compound; space group; case; functional; remark; result
tetragonal molybdenum disilicide (MoSi₂); No. 139; free-standing 0.78 nm thick (001) film, slab of 6 atomic layers cleaved to leave Si 1.29 Å above the underlying Mo plane on each face, upper face carrying an ordered array of 9.7 N adatoms per nm²; RPBE on rescaled r2SCAN geometries; this method missed its lab check on elements' work functions; WF (avg. of top and bottom faces) 4.49 eV
amorphous Al₂O₃ surface with an OH density of 7.2 nm⁻²; -; reaction MoOCl4 → MoOCl3* + Cl*, lateral cell area: 1.11 nm²; optB88-vdW//r2SCAN+rVV10; "not checked against measurements; one patch of a glass that a learned potential made; the slab has a lower form"; ΔE_rxn (separated reactants → adsorbed products) -1.27 eV
the gas-phase dissociative ionization e⁻ + SF5 → SF4 + F⁺ + 2 e⁻; -; -; r2SCAN-D4//ωB97X-D3(BJ); not checked against measurements; thermodynamic threshold energy at 0 K 19.53 eV
monoclinic ordered Sc₀.₁₂₅Al₀.₈₇₅N; No. 8; point defect Sb(Al), atomically ordered alloy, substitution at the 2a Wyckoff site, 4 neighbouring N atoms, average site–N distance 1.91 Å; G₀W₀@r2SCAN + r2SCAN relaxation energies; "the host's gap may be too narrow; not converged with the cell's size; not checked against measurements"; "ε(0/-) − Ev 4.55 eV; ε(-/2-) − Ev 4.69 eV"
polar orthorhombic (Pca21) HfO2 with Y on 6.25% of the cation sites and compensating vacancies on 1.56% of the O sites; -; (001) film at 0% biaxial strain, one quasi-random Hf30Y2O63 cell, single domain, axis 1 the long one and 3 along the polarization as counted from fluorite; r2SCAN+rVV10; not checked against measurements; "stiffness tensor element c44 92 GPa; stiffness tensor element c55 87 GPa; stiffness tensor element c66 125 GPa"
bixbyite scandium oxide; -; V(O)-V(Sc) associate, charge -1, on the Sc site with 6 O at 2.08 to 2.16 Å, atom: Sc with 6 O at 1.99 to 2.23 Å, 3.1 Å from the defect; HSE06 ΔSCF on r2SCAN geometries; such values missed their lab check, which had only other elements; "Sc 2p core-level shift relative to the same site in the perfect crystal -0.80 eV; Sc 2p core-level binding energy shift relative to the average over Sc sites in the perfect crystal -0.71 eV"
asymmetric 52.2° grain boundary (5 -11 3)/(-5 -9 7) (Σ31) in fcc Cu; -; -; r2SCAN + Landauer transport; this method missed its lab check; "area-normalized resistance 0.192 fΩ m²; mean reflection coefficient for electrons arriving from the (5 -11 3) grain 18.5 %; mean reflection coefficient for electrons arriving from the (-5 -9 7) grain 17.2 %; Landauer G/A 0.9317 ×10¹⁵ S/m²"
gas-phase reaction ZrCp(NEtMe)3 → ZrCp(NEtMe)2 + NEtMe; -; -; a collision-limit estimate on r2SCAN-D4//PBE0-D3(BJ); not checked against measurements; "upper limit of log10 k∞ (k∞ in s⁻¹) at 200 °C -14.5; upper limit of log10 k∞ (k∞ in s⁻¹) at 300 °C -8.5; upper limit of log10 k∞ (k∞ in s⁻¹) at 400 °C -4.2"
one Ir adatom on Si(111):F (one F on each surface Si); -; -; transition-state theory on HSE06//r2SCAN+rVV10 with r2SCAN+rVV10's prefactor; "the same calculation in r2SCAN+rVV10 missed its lab check on barriers; it lies within the top layers, so is no ordinary adatom; may depend on the cell and k-mesh; an idealized termination"; "adatom hop rate per path along the easy diffusion direction at 25 °C 8.4e-22 s⁻¹; adatom hop rate per path along the easy diffusion direction at 100 °C 4.2e-15 s⁻¹; adatom hop rate per path along the easy diffusion direction at 250 °C 1.8e-07 s⁻¹; adatom hop rate per path along the easy diffusion direction at 400 °C 0.0031 s⁻¹"
antipolar orthorhombic (Pbca) HfO2 with Sr on 6.25% of the cation sites and compensating vacancies on 3.12% of the O sites, with the dopants filling adjacent cation planes in turn, normal to the polar phase's b axis; -; stress-free, Hf30Sr2O62 cell; PBEsol; not checked against measurements; "min(apc, bpc, cpc) 5.004 Å; median of the three pseudocubic lattice parameters 5.103 Å; longest pseudocubic lattice constant 5.252 Å"
SiH₃SiH₂* → SiH₃* + SiH₂* reaction on nickel-terminated δ-Ni₂Si(100) (axes b < a < c); -; -; harmonic transition-state theory on r2SCAN+rVV10//rev-vdW-DF2; "the same calculation in rev-vdW-DF2 missed its lab check on barriers; the barrier may be too low, as DFT didn't follow the whole path"; 300 °C reverse rate constant per site at unit coverages, log10(k/s⁻¹) 5.0
Mo(110)-(2×1)-O (θ = 1/2, 3-fold hollow sites); -; "C atom (in C2F3O2; bonded to 2 O and C) of reacted CF3COOH (split into C2F3O2 (on Mo) and H (on Mo)), adsorbed at an areal density of 0.89/nm²"; RPBE ΔSCF on r2SCAN+rVV10 geometries; "its lab check passed, but had no case like this; other products may be lower"; carbon 1s electron binding energy below the Fermi level after calibration against a single experimental peak 287.22 eV
vacancy of S in free-standing monolayer MoS2 (2H) under 2% biaxial compression; -; -; dielectric-dependent range-separated hybrid r2SCAN; a charge is only barely stable; "stable defect charge q (EF = midgap) 0.00 e; highest thermodynamically stable charge state 1 e; lowest stable charge state -1 e"
pair of neutral V and Zn atoms in vacuum; -; lowest of the calculated electronic states; scalar-relativistic r2SCAN; -; "HOMO eigenvalue at an interatomic distance of 0.6 Å -2.49 eV; HOMO eigenvalue at an interatomic distance of 0.7 Å -3.52 eV; HOMO eigenvalue at an interatomic distance of 0.8 Å -3.96 eV; HOMO eigenvalue at an interatomic distance of 0.9 Å -3.86 eV; HOMO eigenvalue at an interatomic distance of 1 Å -3.32 eV; HOMO eigenvalue at an interatomic distance of 1.1 Å -3.93 eV"
polar Pca2₁ HfO₂ with cation-site La and anion-site F fractions of 3.12% and 1.56% respectively; -; fully relaxed (zero stress), one Hf₃₁LaO₆₃F SQS realization, single ferroelectric domain, Voigt axes 1 ∥ long lattice vector and 3 ∥ P counted from fluorite; PBEsol; not checked against measurements; "stiffness tensor element c44 88 GPa; stiffness tensor element c55 89 GPa; stiffness tensor element c66 127 GPa"
bromellite (beryllium oxide); -; point defect Zn(Be), -2 charge state, excluding phonon scattering by free carriers, isotropic average; PBEsol (partly with r2SCAN force constants) + T-matrix and Boltzmann transport; "the same calculation in r2SCAN missed its lab check on dopants that give free carriers; the defect's scattering is probably a little low"; "defect concentration at which κ_latt(300 K) is 10% below its defect-free value 2.9e+18 cm⁻³; defect concentration at which κ_latt(300 K) is 50% below its defect-free value 3.4e+19 cm⁻³"